- La2CrSbO7 in Imma, no. 74: r2SCAN+U opposite-spin valence band edge below the VBM 1.24 eV, opposite-spin conduction band edge above the CBM 0.10 eV
- Na2LiGdI6 in C2, no. 5: r2SCAN+rVV10 opposite-spin valence band edge below the VBM 0.08 eV, opposite-spin conduction band edge above the CBM 0.77 eV
- MnSnSbO6 in C2/c: r2SCAN+U opposite-spin valence band edge below the VBM 0.20 eV, opposite-spin conduction band edge above the CBM 1.97 eV
- CeZr2F11 in Ibam, no. 72: r2SCAN+U opposite-spin valence band edge below the VBM 4.18 eV, opposite-spin conduction band edge above the CBM 0.50 eV
- MnBO3 in P-1: r2SCAN+U opposite-spin valence band edge below the VBM 1.59 eV, opposite-spin conduction band edge above the CBM 1.69 eV
- α-Tl4CrI6: r2SCAN+U+rVV10 opposite-spin valence band edge below the VBM 0.61 eV, opposite-spin conduction band edge above the CBM 0.95 eV
- CrSnSe3 in R-3, no. 148: r2SCAN+rVV10 opposite-spin valence band edge below the VBM 0.20 eV, opposite-spin conduction band edge above the CBM 0.19 eV
- RbCeNiF6 in P-31c, no. 163: r2SCAN+U opposite-spin valence band edge below the VBM 3.05 eV, opposite-spin conduction band edge above the CBM 0.12 eV
- Cs2VOF4·H2O in C2/c, no. 15: r2SCAN+U opposite-spin valence band edge below the VBM 2.51 eV, opposite-spin conduction band edge above the CBM 0.76 eV
- Cs2KCeF6 in Fm-3m, no. 225: r2SCAN+U opposite-spin valence band edge below the VBM 4.76 eV, opposite-spin conduction band edge above the CBM 0.02 eV
- Rb2ThF7 in C2/c, no. 15: r2SCAN meta-GGA opposite-spin valence band edge below the VBM 0.01 eV, opposite-spin conduction band edge above the CBM 6.01 eV
- Pb2Cu3B4O11 in P2/c: r2SCAN+U opposite-spin valence band edge below the VBM 0.00 eV, opposite-spin conduction band edge above the CBM 0.24 eV
- Co6OF11 in P1, no. 1: r2SCAN+U opposite-spin valence band edge below the VBM 0.08 eV, opposite-spin conduction band edge above the CBM 2.06 eV
- Gd5Co2O12 in P1, no. 1: r2SCAN+U opposite-spin valence band edge below the VBM 0.08 eV, opposite-spin conduction band edge above the CBM 0.31 eV
- InMoO4 in P21/c: r2SCAN+U opposite-spin valence band edge below the VBM 1.49 eV, opposite-spin conduction band edge above the CBM 0.51 eV
- In3TiCl6 in P21/c, no. 14: r2SCAN+U+rVV10 opposite-spin valence band edge below the VBM 0.33 eV, opposite-spin conduction band edge above the CBM 0.55 eV